Crystal; Symmetry; Case; observed; Theory; Computed band gap Eg [eV]
MgZr2Zn; P4/mmm; -; -; DFT-PBEsol; 0.00
SnMg2GeAs3P; P1, no. 1; -; -; hybrid DFT (HSE06); 1.62
Al3GaSb3As; Pmm2, no. 25; +1.5% biaxial strain in the (100) plane, other dimensions held; -; hybrid DFT (HSE06); 1.11
Hf6N2O; P-31m; -; -; hybrid DFT (HSE06); 0.00
Rb2TlCO3F; P21/m; -; -; hybrid DFT (HSE06); 4.96
Nb2OsNiSn2 intermetallic; I-42d, no. 122; -; -; DFT (LDA); 0.22
NbFe4Au intermetallic; F-43m, no. 216; -; -; HISS; 0.00
KYTe2; R-3m; -; -; DFT (r2SCAN); 1.68
lanthanum copper oxytelluride; P4/nmm, no. 129; -; band gap = 2.31 eV (298 K, bulk sample); WC; 1.13
zirconium tin sulfide ZrSn2S6; C2/m, no. 12; -; -; HSE06+D3(BJ); 1.35
KTlCu4Nb2S8; Pm; -2% biaxial strain in the (100) plane; -; DD-RSH-CAM+SOC; 2.88
InYAgNaI6; R3, no. 146; -; -; DFT (r2SCAN); 2.67